Simulation summary

crystal & symmetry & system & theory & remark & E_surf [J/m^2] \\
\hline
orthorhombic In₃Ga₂P₃As₂ (0 1 0) surface & Imm2, No. 44 & thickness t = 8.2 Å & PET-MAD-S 1.6 (machine-learned potential) & - & 0.67 \\
NiCu3 & C2/m & (010) surface, 7.5 Å film & EAM (force field) & - & 2.44 \\
monoclinic YAl₃N₄ (1 0 0) surface & C2/m, No. 12 & thickness t = 14.8 Å & PBEsol & doubtful: it includes the strain energy of another functional's geometry & 2.18 \\
trigonal ordered Mg₀.₅Cd₀.₅Se (11-20) surface & P3m1, No. 156 & thickness t = 4.3 Å & PET-MAD-S 1.6 (machine-learned potential) & - & 0.37 \\
TaNbP2 & Pmm2 & (010) surface, 11.6 Å film & PBEsol & - & 3.01 \\
TiNbGe2Si2 & C2 & (100) surface, 4.3 Å film & MACE-MPA-0 (machine-learned potential) & - & 1.41 \\
tetragonal ordered Ga₀.₂Al₀.₈As (1 0 0) surface & I-4, No. 82 & thickness t = 9.0 Å & PET-MAD-S 1.6+D3(BJ) (machine-learned potential) & - & 1.56 \\
hexagonal NiCu (11-20) surface & P-6m2, No. 187 & thickness t = 6.2 Å & EAM (force field) & - & 1.83 \\
monoclinic ScGaO₃ (0 0 1) surface & C2/m, No. 12 & thickness t = 17.6 Å & PBE & - & 1.39 \\
AgCu2Sn & P21/m & (100) surface, 10.0 Å film & SevenNet-0 (machine-learned potential) & - & 0.62 \\
MoPt2-type VPt₂ (0 0 1) surface & - & thickness t = 4.2 Å & PET-MAD-S 1.6 (machine-learned potential) & - & 2.23 \\
monoclinic Mg₅ZnO₆ (1 0 0) surface & C2/m, No. 12 & thickness t = 19.2 Å & LDA & doubtful: it includes the strain energy of another functional's geometry & 1.24 \\